Calculated properties

β-AsLiSe2, Li monovacancy (VLi)
functional: r2SCAN with HSE06 band edges
remark: further charges may be stable
(−1/0) CTL above the VBM: 0.36 eV
(−1/0) CTL below the CBM: 0.93 eV

AlAuTi in P63/mmc, #194, neutral Al monovacancy (VAl), μ_Al at the Al-rich limit
functional: r²SCAN
formation energy of the unrelaxed defect: 2.36 eV
Δμ_tot: 0.4 μ_B

CuV3O8 in P-1, (001) surface, ending in O over O and V, from the bulk band edges
functional: HSE06
ionization potential: 8.60 eV

Al2La4O9 in P21/c, #14, La-on-Al antisite (LaAl), Wyck. 4e, frac. coords [0.15, 0.19, 0.62]
functional: r2SCAN with HSE06 band edges
(−3/−2) CTL above the VBM: 5.56 eV
(−3/−2) CTL below the CBM: 0.16 eV

(111) Nb6SbTe surface in Pm-3, #200, outermost layer 3 Nb, subsurface Te
functional: r²SCAN
electron work function: 3.54 eV

(011) Ag2GeO3 surface in P212121, #19, outermost layer Ag, subsurface a half-occupied layer of Ag and O
functional: r²SCAN
surface energy per unit area: 0.69 J/m^2

Li5O5Ta in C2/m, #12, Cl-for-O substitution (ClO), most favourable growth environment for this defect, position 4i, (x, y, z) = (0.16, 0, 0.82)
functional: r2SCAN with HSE06 band edges
remark: further charges may be stable
formation energy for EF in the middle of the band gap: 0.49 eV

alpha-As2BaZn2 in Pnma, #62, Li-for-Zn substitution (LiZn), growth environment most conducive to this defect, lattice site 4c (0.1, 0.25, 0.05)
functional: r2SCAN with HSE06 band edges
formation energy for EF in the middle of the band gap: -0.34 eV

InP3Rb6S14 in C2/c, #15, N-for-S substitution (NS), Wyckoff site 8f, x = 0.13, y = 0.39, z = 0.24
functional: r2SCAN+rVV10 with HSE06 band edges
number of unpaired spins in charge state +1: 0.00
number of unpaired spins in charge state 0: 1
number of unpaired spins in charge state -1: 0.00

AuIn5Te8 in C2, (100) surface, ending in InTe2 over Te, from the bulk band edges
functional: r2SCAN+rVV10
electron affinity (EA): 4.32 eV

(11-1) lanarkite-type MoO5Pb2 surface, outermost layer Pb, subsurface O
functional: r²SCAN
surface energy per unit area: 0.25 J/m^2

bulk 2H-Se2W, Co hopping between interstitial positions, q = 0, unpaired electrons: 1
functional: r²SCAN
remark: At the lowest form or the saddle a carrier is only weakly bound, and spreads over much of the supercell; this method missed its lab check
ΔEm for migration in the (0 0 1) plane: 1.01 eV